First-principles data

r2SCAN+rVV10 shifted to the HSE06 gap predicts that C₈H₂₀AuF₆N₄P in C2/m, #12 has a direct absorption onset at α = 1 μm⁻¹ of 4.78 eV, a theoretical blueshift of the absorption onset from the bandgap of 0.12 eV, a direct absorption onset at α = 10 μm⁻¹ of 4.79 eV, an α_dir(589 nm) of 0.00 per μm and a maximum theoretical PV efficiency for a 0.5-micrometer-thick absorber (direct absorption only) of 0.0 %.
r2SCAN+U predicts that Bi₂MoSbO₈ in Cmmm, #65 has a formation energy per atom of -1.56 eV per atom.
r2SCAN+rVV10 gives TbTe₃ in Cmcm, #63 a shear modulus G of 25.2 GPa, a modulus of elasticity of 64.0 GPa, a Poisson's ratio (μ) of 0.27, a volumetric mass density of 7.51 g/cm^3, a modulus of hydrostatic compression of 41.7 GPa and a universal elastic anisotropy (A_U) of 2.0.
DFT (r2SCAN) predicts that Ca₂SF₂ in P3̄m1, #164 has a formation energy per atom of -3.50 eV per atom.
DFT (r2SCAN) gives Sr₂ZnSi₃ in Fmmm, #69 an ε_2 at 0.5 eV excluding the intraband (Drude) term of 15, an ε_2 at 0.75 eV excluding the intraband (Drude) term of 17, an ε_2 at 1 eV excluding the intraband (Drude) term of 15, an ε_2 at 1.25 eV excluding the intraband (Drude) term of 13, an ε_2 at 1.5 eV excluding the intraband (Drude) term of 7.9 and an ε_2 at 2 eV excluding the intraband (Drude) term of 4.5.
DFT (r2SCAN) predicts that ScPd4Al3 in R-3m has a ratio of absorption cross-section to particle volume for a small sphere suspended in water at wavelengths of 400 to 700 nm of 24 μm²/μm³ and a ratio of absorption cross-section to particle volume for a small sphere suspended in water at wavelengths of 700 to 1350 nm of 7.2 μm²/μm³.
r2SCAN+rVV10 gives (BCl₃)(BI₂Cl) in Pm, #6 an electron effective mass m_e* at 7° from the (001) normal of 1.7 m_0, an effective mass m_n* for electrons 7° away from the a axis of 2.7 m_0 and an effective electron mass in the b direction of 8.7 m_0.
r2SCAN+U gives Na₂TlNiO₄ in P2/m, #10 a DOS(E_F) of 0.035 per eV per atom.
DFT (r2SCAN) gives ZrAuAl₂ in P4/mmm, #123 a nearest-neighbour Au–Al distance of 2.89 Å and a nearest-neighbour Zr–Al distance of 2.89 Å.
r2SCAN+U predicts that Na₃CoSc₃O₈ in R3̄m, #166 has a nearest-neighbour Co–O distance of 1.94 Å, a nearest-neighbour Sc–O distance of 2.09 Å and a nearest-neighbour Na–O distance of 2.39 Å.
DFT (r2SCAN) predicts that Cu₅Ge in R32, #155 has an ε_2 at 0.5 eV excluding the intraband (Drude) term of 103, an ε_2 at 0.75 eV excluding the intraband (Drude) term of 93, an ε_2 at 1 eV excluding the intraband (Drude) term of 51, an ε_2 at 1.25 eV excluding the intraband (Drude) term of 34, an ε_2 at 1.5 eV excluding the intraband (Drude) term of 22 and an ε_2 at 2 eV excluding the intraband (Drude) term of 12.
DFT (r2SCAN) predicts that Mg8IrSn2 in Immm has a N(E_F) including spin-orbit coupling of 0.28 per eV per atom.
r2SCAN+rVV10 gives C₁₆H₈Br₄I₃S₁₂ in P1̄, #2 a Re(ε) at 633 nm of 5.9 and a dielectric loss factor ε″ at 633 nm wavelength of 0.28.
DFT (r2SCAN) predicts that SrNp₂N₄ in I4₁/amd, #141 has a CBM effective mass of 3.60 m_0.
hybrid DFT (HSE06) gives Na₂CuPdF₈ in Cmmm, #65 a theoretical band gap of 3.66 eV.
DFT (r2SCAN) gives Pd₉In₂Sn in P4/mmm, #123 a nearest-neighbour Pd–In distance of 2.82 Å, a distance between nearest palladium atoms of 2.82 Å and a nearest-neighbour Pd–Sn distance of 2.82 Å.